PBE run on LaLuO₆Sc₂ (P-3m1), (0001) in-plane biaxial strain of -0.5% finished: directional harmonic mean hole mass ⟨1/mh*⟩⁻¹ = 1.852 m0, E_strained − E_unstrained = 0.624 meV atom⁻¹, ⟨σ∥⟩ (tension positive) = -1.206 GPa
optB88-vdW run on S₇SeW₄ (Cm), (100) in-plane biaxial strain of -1% finished: directional harmonic mean hole mass ⟨1/mh*⟩⁻¹ = 0.738 m0
BLYP run on Mg₂S₃SeZn₂ (P3m1) finished: directional harmonic mean hole mass ⟨1/mh*⟩⁻¹ = 0.429 m0
LDA run on AlGa₃O₆ (R3) finished: directional harmonic mean hole mass ⟨1/mh*⟩⁻¹ = 1.436 m0